Relaxed structures from a DFT study of the Si vacancy at the Si core of the 90° Shockley partial in SiC (F-43m)

They can include metastable forms and reference structures, such as a clean host or a free molecule. Learned potentials proposed many of the starting structures, and made any amorphous part.

The defect in the dipole's cell (C288Si287, charge -1, net moment 1 μB), relaxed in r2SCAN:
575
Lattice="15.0888 -15.1411 0.0158 16.9147 15.1411 -0.0209 0 0 12.3218" pbc="T T T"
C 15.728 -12.927 0.017
Si 17.482 -12.286 0.022
C 12.058 -10.419 0.014
C 17.404 -10.397 0.014
Si 13.842 -9.781 0.013
Si 19.16 -9.743 0.01
C 8.443 -7.885 0.019
C 13.825 -7.886 0.008
C 19.14 -7.867 0.005
Si 15.61 -7.256 0.007
Si 10.243 -7.244 0.007
C 20.928 -5.376 0.005
Si 22.701 -4.784 0.021
Si 6.636 -4.664 0.015
C 22.753 -2.896 0.022
C 27.853 -2.915 0.008
C 6.598 -2.753 0.014
Si 2.906 -2.189 0.019
C 2.66 -0.305 0.045
Si 0.845 0.323 0.011
Si 10.577 0.421 -0.003
C 27.273 2.156 0.007
C 5.907 2.275 0.002
Si 29.052 2.827 -0.003
Si 7.633 2.917 0.004
C 12.827 4.73 -0.002
C 18.141 4.734 -0.002
C 23.545 4.681 0.029
Si 25.351 5.33 0.006
Si 9.343 5.384 -0.006
Si 14.598 5.357 -0.002
Si 19.942 5.358 0.004
C 9.343 7.246 -0.004
C 14.627 7.243 0.003
C 19.97 7.26 0.003
Si 11.104 7.851 0.019
Si 16.395 7.882 -0.001
Si 21.764 7.899 0.009
C 11.086 9.717 0.046
C 16.37 9.773 -0.004
C 21.755 9.809 0
Si 12.832 10.355 0.005
Si 18.139 10.412 -0.005
C 18.052 12.302 -0.01
Si 14.48 12.908 -0.015
Si 6.308 0.42 0.087
Si 23.539 2.756 0.065
Si 24.525 -2.322 0.17
C 25.058 -0.498 0.607
C 26.596 -0.493 1.317
C 13.063 -12.937 1.55
C 20.041 -10.363 1.54
C 11.132 -7.893 1.549
C 16.494 -7.885 1.546
C 21.778 -7.875 1.54
Si 12.931 -7.256 1.548
Si 18.266 -7.251 1.545
Si 23.549 -7.292 1.549
C 12.965 -5.356 1.544
C 18.292 -5.368 1.541
Si 20.067 -4.751 1.544
Si 9.368 -4.668 1.519
Si 14.769 -4.731 1.542
C 20.146 -2.866 1.536
C 9.407 -2.757 1.473
C 14.868 -2.84 1.538
Si 11.276 -2.16 1.516
Si 16.682 -2.207 1.532
C 22.166 -0.38 1.486
C 11.509 -0.278 1.493
C 16.906 -0.32 1.515
Si 13.354 0.334 1.509
Si 18.737 0.311 1.492
Si 30.19 0.311 1.514
C 3.287 2.232 1.542
C 13.586 2.213 1.525
C 18.941 2.199 1.523
C 8.414 2.374 1.537
Si 15.378 2.842 1.528
Si 20.781 2.804 1.53
Si 5.016 2.905 1.532
Si 10.111 2.899 1.542
C 15.474 4.73 1.536
C 20.838 4.709 1.541
C 26.244 4.663 1.541
C 10.218 4.783 1.537
Si 6.711 5.402 1.517
Si 11.968 5.37 1.543
Si 17.258 5.365 1.537
C 17.287 7.258 1.539
Si 13.744 7.87 1.545
Si 19.071 7.894 1.541
C 13.72 9.75 1.548
C 19.053 9.792 1.537
Si 15.469 10.395 1.537
Si 20.839 10.441 1.539
C 15.383 12.282 1.525
Si 17.126 12.932 1.526
C 16.909 14.822 1.522
Si 14.829 -12.298 1.555
C 14.745 -10.408 1.552
Si 11.134 -9.808 1.554
Si 16.515 -9.773 1.552
Si 7.545 -7.232 1.561
C 23.544 -5.441 1.557
C 7.554 -5.303 1.554
Si 25.294 -4.837 1.624
C 3.859 -2.802 1.56
Si 21.922 -2.271 1.551
Si 26.97 -2.329 1.555
Si 5.66 -2.129 1.573
C 5.443 -0.244 1.618
Si 3.55 0.351 1.562
Si 26.271 2.725 1.553
Si 22.649 5.328 1.568
C 11.989 7.242 1.554
C 22.666 7.251 1.551
C 25.267 -2.992 1.715
C 24.38 2.107 1.656
Si 23.916 0.233 1.868
Si 8.579 -2.122 3.047
C 19.531 -0.334 3.048
C 29.291 -0.336 3.014
Si 21.329 0.269 3.014
Si 27.41 0.264 2.965
Si 7.593 2.959 3.02
C 15.73 -12.927 3.093
Si 17.483 -12.288 3.098
C 12.055 -10.427 3.091
C 17.402 -10.403 3.092
Si 13.84 -9.785 3.09
Si 19.159 -9.76 3.087
C 8.442 -7.89 3.098
C 13.826 -7.89 3.086
C 19.134 -7.885 3.085
Si 15.61 -7.258 3.085
Si 20.898 -7.27 3.082
Si 10.239 -7.238 3.087
C 15.645 -5.367 3.08
C 20.904 -5.41 3.083
C 10.258 -5.317 3.077
Si 22.67 -4.843 3.09
Si 12.075 -4.703 3.08
Si 17.43 -4.735 3.079
Si 6.655 -4.645 3.101
C 22.676 -3.016 3.087
C 27.856 -2.901 3.102
C 12.146 -2.801 3.076
C 17.529 -2.847 3.072
C 6.649 -2.692 3.107
Si 2.891 -2.194 3.091
Si 13.995 -2.194 3.073
Si 19.318 -2.222 3.072
C 2.663 -0.303 3.084
C 14.207 -0.308 3.06
Si 0.852 0.323 3.071
Si 16.046 0.322 3.057
Si 10.751 0.379 3.06
C 10.992 2.248 3.07
C 16.252 2.209 3.063
C 21.647 2.157 3.093
C 27.248 2.162 3.066
C 5.83 2.355 3.096
Si 18.061 2.838 3.064
Si 29.041 2.816 3.063
Si 12.753 2.854 3.073
C 12.837 4.736 3.081
C 18.145 4.732 3.073
C 23.542 4.679 3.129
C 7.567 4.829 3.074
Si 25.351 5.325 3.088
Si 9.335 5.396 3.068
Si 14.604 5.361 3.079
Si 19.945 5.356 3.08
C 14.628 7.245 3.083
C 9.339 7.258 3.081
C 19.973 7.261 3.08
Si 11.107 7.847 3.099
Si 16.395 7.883 3.08
Si 21.769 7.902 3.087
C 11.095 9.702 3.128
C 16.367 9.772 3.077
C 21.765 9.823 3.081
Si 12.831 10.359 3.093
Si 18.134 10.409 3.075
C 18.043 12.299 3.067
Si 14.475 12.916 3.057
C 9.097 -0.367 3.186
Si 6.069 0.516 3.229
Si 23.527 2.756 3.185
Si 24.357 -2.346 3.267
C 23.841 -0.511 3.731
C 22.297 -0.499 4.401
Si 8.112 0.535 4.357
C 26.74 -0.38 4.549
C 13.047 -12.941 4.625
Si 14.82 -12.304 4.632
C 14.74 -10.413 4.631
C 20.028 -10.358 4.642
Si 11.154 -9.787 4.632
Si 16.511 -9.776 4.631
C 11.143 -7.883 4.625
C 16.491 -7.888 4.627
C 21.774 -7.863 4.63
Si 12.937 -7.251 4.623
Si 18.261 -7.254 4.624
Si 23.546 -7.279 4.636
Si 7.543 -7.239 4.64
C 12.971 -5.354 4.615
C 18.287 -5.373 4.621
C 23.546 -5.422 4.643
C 7.55 -5.315 4.639
Si 20.06 -4.763 4.621
Si 9.367 -4.68 4.633
Si 14.772 -4.729 4.616
C 20.132 -2.888 4.616
C 3.816 -2.834 4.631
C 9.398 -2.768 4.639
C 14.873 -2.838 4.607
Si 21.904 -2.326 4.608
Si 26.966 -2.272 4.632
Si 16.683 -2.204 4.609
Si 5.585 -2.149 4.637
Si 11.278 -2.146 4.636
C 16.902 -0.317 4.596
Si 13.398 0.34 4.624
Si 18.715 0.316 4.589
Si 30.17 0.308 4.573
C 3.26 2.229 4.634
C 13.621 2.222 4.61
C 18.929 2.205 4.608
C 8.432 2.345 4.59
Si 15.402 2.845 4.609
Si 20.761 2.818 4.616
Si 26.342 2.804 4.639
Si 4.986 2.912 4.634
Si 10.182 2.915 4.603
C 15.485 4.735 4.617
C 20.831 4.718 4.625
C 26.28 4.707 4.624
C 10.211 4.781 4.611
Si 22.641 5.338 4.649
Si 6.696 5.416 4.605
Si 11.976 5.374 4.623
Si 17.265 5.364 4.616
C 11.987 7.241 4.637
C 17.288 7.255 4.619
C 22.662 7.253 4.632
Si 13.747 7.869 4.625
Si 19.068 7.886 4.621
C 13.722 9.745 4.627
C 19.041 9.779 4.616
Si 15.469 10.398 4.616
Si 20.821 10.42 4.618
C 15.381 12.288 4.603
Si 17.125 12.932 4.605
C 16.91 14.825 4.587
Si 25.303 -4.824 4.682
C 25.282 -2.97 4.739
C 5.187 -0.285 4.689
C 11.56 -0.262 4.654
Si 3.444 0.336 4.652
C 24.556 2.141 4.742
Si 24.99 0.259 4.954
C 7.79 -0.293 6.026
Si 21.499 0.261 6.044
C 12.191 -2.826 6.144
Si 14.023 -2.196 6.149
Si 19.328 -2.218 6.147
Si 8.32 -2.144 6.107
C 14.28 -0.313 6.14
C 19.613 -0.334 6.094
C 29.376 -0.339 6.131
Si 16.072 0.323 6.138
Si 27.577 0.262 6.084
C 21.679 2.159 6.135
C 11.069 2.356 6.15
Si 18.064 2.843 6.15
Si 7.583 2.952 6.12
C 7.571 4.807 6.141
Si 9.339 5.395 6.147
Si 14.482 12.908 6.146
C 15.716 -12.928 6.177
Si 17.466 -12.286 6.182
C 12.059 -10.421 6.174
C 17.397 -10.397 6.175
Si 13.843 -9.782 6.173
Si 19.15 -9.74 6.17
C 8.444 -7.89 6.18
C 13.826 -7.887 6.166
C 19.136 -7.864 6.167
Si 10.245 -7.251 6.168
Si 15.611 -7.255 6.166
Si 20.905 -7.244 6.166
C 15.644 -5.363 6.16
C 20.926 -5.37 6.167
C 10.278 -5.346 6.155
Si 22.7 -4.782 6.181
Si 6.605 -4.7 6.177
Si 12.09 -4.718 6.155
Si 17.43 -4.732 6.16
C 22.753 -2.895 6.183
C 27.854 -2.914 6.169
C 6.527 -2.812 6.176
C 17.53 -2.841 6.152
Si 2.888 -2.195 6.18
C 2.633 -0.308 6.203
Si 0.83 0.321 6.172
Si 6.041 0.361 6.208
C 16.265 2.212 6.15
C 27.273 2.156 6.168
C 5.871 2.259 6.163
Si 23.538 2.755 6.226
Si 29.053 2.825 6.158
Si 12.815 2.901 6.152
C 18.146 4.733 6.159
C 23.545 4.679 6.19
C 12.864 4.769 6.162
Si 25.351 5.327 6.168
Si 14.623 5.379 6.16
Si 19.943 5.354 6.165
C 9.339 7.251 6.158
C 14.637 7.258 6.165
C 19.965 7.251 6.164
Si 11.103 7.855 6.178
Si 16.4 7.889 6.16
Si 21.755 7.885 6.17
C 11.085 9.72 6.207
C 16.368 9.776 6.158
C 21.734 9.784 6.161
Si 12.832 10.357 6.166
Si 18.134 10.41 6.157
C 18.041 12.299 6.151
Si 24.525 -2.322 6.331
Si 10.903 0.507 6.258
C 25.059 -0.498 6.768
Si 8.813 0.517 7.316
C 26.597 -0.492 7.478
C 9.417 -2.748 7.609
C 22.163 -0.378 7.647
C 8.446 2.33 7.635
C 13.062 -12.938 7.714
Si 14.827 -12.298 7.72
C 14.744 -10.409 7.715
C 20.03 -10.361 7.7
Si 11.136 -9.811 7.715
Si 16.512 -9.773 7.715
C 11.135 -7.898 7.709
C 16.493 -7.884 7.708
C 21.773 -7.869 7.701
Si 12.933 -7.259 7.707
Si 23.545 -7.287 7.711
Si 7.547 -7.235 7.722
Si 18.263 -7.248 7.708
C 12.97 -5.359 7.701
C 18.29 -5.364 7.703
C 23.543 -5.438 7.719
C 7.555 -5.305 7.711
Si 9.374 -4.671 7.669
Si 14.771 -4.73 7.701
Si 20.065 -4.747 7.706
C 20.144 -2.862 7.697
C 3.835 -2.816 7.724
C 14.876 -2.836 7.696
Si 21.92 -2.269 7.712
Si 26.971 -2.328 7.717
Si 11.336 -2.155 7.669
Si 16.688 -2.203 7.692
Si 5.62 -2.144 7.74
C 11.752 -0.301 7.708
C 16.917 -0.315 7.679
Si 3.496 0.343 7.744
Si 13.488 0.328 7.697
Si 18.742 0.313 7.655
Si 30.192 0.311 7.681
C 3.264 2.228 7.705
C 13.639 2.22 7.693
C 18.946 2.201 7.686
Si 26.272 2.724 7.715
Si 15.412 2.85 7.695
Si 20.783 2.805 7.693
Si 4.985 2.907 7.691
Si 10.194 2.953 7.679
C 15.49 4.738 7.699
C 20.84 4.709 7.703
C 26.244 4.662 7.702
C 10.216 4.803 7.696
Si 22.65 5.327 7.729
Si 6.694 5.415 7.676
Si 11.984 5.383 7.701
Si 17.267 5.369 7.699
C 11.989 7.248 7.715
C 22.667 7.249 7.712
C 17.29 7.26 7.701
Si 13.748 7.875 7.706
Si 19.071 7.892 7.702
C 13.719 9.753 7.71
C 19.046 9.787 7.7
Si 15.47 10.397 7.699
Si 20.828 10.431 7.701
C 15.383 12.283 7.689
Si 17.126 12.932 7.692
C 16.913 14.823 7.694
Si 25.294 -4.836 7.786
C 5.33 -0.259 7.8
C 24.38 2.107 7.818
C 25.267 -2.992 7.876
Si 23.915 0.233 8.028
C 9.118 -0.283 8.989
Si 27.411 0.264 9.127
C 13.826 -7.89 9.248
C 19.133 -7.884 9.247
Si 15.61 -7.257 9.247
Si 20.896 -7.267 9.245
Si 10.241 -7.24 9.244
C 15.644 -5.366 9.242
C 20.902 -5.408 9.245
C 10.266 -5.321 9.227
Si 12.085 -4.711 9.238
Si 17.429 -4.733 9.242
C 22.675 -3.015 9.248
C 12.173 -2.815 9.235
C 17.528 -2.844 9.237
Si 14.017 -2.194 9.238
Si 19.318 -2.22 9.235
Si 8.621 -2.105 9.182
C 19.531 -0.331 9.215
C 29.291 -0.336 9.178
Si 10.864 0.341 9.205
Si 16.078 0.323 9.241
Si 21.329 0.27 9.178
C 11.005 2.238 9.207
C 16.264 2.211 9.237
C 27.248 2.162 9.228
C 5.824 2.355 9.237
Si 18.068 2.841 9.233
Si 29.041 2.816 9.227
Si 12.771 2.853 9.226
Si 7.573 2.963 9.181
C 12.84 4.736 9.238
C 18.15 4.735 9.238
C 7.574 4.818 9.203
Si 25.352 5.325 9.25
Si 9.337 5.405 9.232
Si 14.609 5.362 9.238
Si 19.949 5.359 9.243
C 14.629 7.246 9.244
C 9.338 7.261 9.242
C 19.977 7.265 9.242
Si 16.396 7.884 9.241
Si 21.773 7.907 9.248
C 16.368 9.773 9.239
C 21.771 9.83 9.239
Si 18.135 10.411 9.238
C 18.046 12.3 9.233
Si 14.476 12.917 9.221
C 15.73 -12.927 9.261
Si 17.483 -12.289 9.269
C 12.055 -10.427 9.254
C 17.402 -10.403 9.256
Si 13.84 -9.785 9.253
Si 19.157 -9.759 9.253
C 8.444 -7.889 9.26
Si 22.669 -4.842 9.252
Si 6.665 -4.634 9.257
C 27.856 -2.901 9.264
C 6.667 -2.671 9.256
Si 2.895 -2.193 9.264
C 2.673 -0.302 9.287
C 14.27 -0.309 9.262
Si 0.857 0.324 9.253
C 21.648 2.158 9.256
Si 23.528 2.757 9.347
C 23.542 4.68 9.291
Si 11.107 7.849 9.262
C 11.095 9.703 9.29
Si 12.831 10.359 9.255
Si 24.357 -2.346 9.428
Si 6.059 0.507 9.382
C 23.841 -0.511 9.892
Si 8.18 0.517 10.348
C 22.297 -0.499 10.563
C 26.738 -0.38 10.71
Si 30.17 0.308 10.738
C 8.419 2.34 10.694
Si 10.157 2.907 10.739
C 13.049 -12.941 10.789
Si 14.823 -12.302 10.797
C 14.741 -10.412 10.795
C 20.038 -10.359 10.8
Si 11.153 -9.785 10.794
Si 16.512 -9.776 10.795
C 11.142 -7.88 10.787
C 16.491 -7.888 10.789
C 21.778 -7.871 10.783
Si 12.937 -7.251 10.787
Si 18.262 -7.254 10.787
Si 23.548 -7.281 10.8
Si 7.547 -7.23 10.801
C 12.971 -5.355 10.78
C 18.286 -5.373 10.783
C 23.546 -5.423 10.804
C 7.561 -5.301 10.795
Si 20.06 -4.763 10.783
Si 25.303 -4.825 10.844
Si 9.38 -4.674 10.778
Si 14.772 -4.73 10.782
C 20.132 -2.888 10.779
C 3.848 -2.815 10.794
C 9.44 -2.769 10.761
C 14.875 -2.841 10.779
Si 21.904 -2.326 10.77
Si 26.965 -2.272 10.794
Si 11.297 -2.172 10.783
Si 16.685 -2.205 10.778
Si 5.634 -2.123 10.809
C 11.524 -0.285 10.816
C 16.911 -0.318 10.78
Si 3.511 0.342 10.848
Si 13.38 0.332 10.796
Si 18.72 0.316 10.762
C 3.282 2.23 10.799
C 13.594 2.213 10.778
C 18.931 2.205 10.776
Si 15.387 2.841 10.776
Si 20.762 2.82 10.781
Si 26.341 2.805 10.801
Si 5.009 2.911 10.801
C 15.477 4.73 10.779
C 20.832 4.721 10.788
C 26.28 4.708 10.785
C 10.208 4.773 10.762
Si 22.643 5.342 10.811
Si 6.707 5.405 10.766
Si 11.969 5.366 10.78
Si 17.261 5.364 10.779
C 11.986 7.235 10.797
C 17.289 7.256 10.78
C 22.666 7.26 10.793
Si 13.745 7.865 10.786
Si 19.072 7.891 10.782
C 13.722 9.742 10.788
C 19.051 9.787 10.778
Si 15.469 10.397 10.778
Si 20.836 10.435 10.779
C 15.382 12.287 10.766
Si 17.127 12.933 10.77
C 16.909 14.824 10.757
C 25.281 -2.971 10.9
C 5.304 -0.259 10.918
C 24.556 2.141 10.903
Si 24.989 0.259 11.115
C 8.31 -0.238 12.04
Si 21.502 0.261 12.207
Si 27.574 0.263 12.244
Si 20.911 -7.252 12.325
C 15.644 -5.365 12.324
C 10.273 -5.337 12.316
Si 12.086 -4.716 12.321
Si 17.43 -4.734 12.323
C 12.178 -2.825 12.317
C 17.532 -2.844 12.318
Si 14.009 -2.203 12.318
Si 19.329 -2.22 12.311
Si 8.432 -2.092 12.253
C 14.231 -0.318 12.318
C 19.618 -0.336 12.26
C 29.371 -0.34 12.291
Si 16.046 0.319 12.309
C 16.247 2.207 12.315
C 21.68 2.158 12.297
C 10.94 2.262 12.302
Si 12.728 2.848 12.313
Si 18.055 2.841 12.313
C 7.584 4.799 12.289
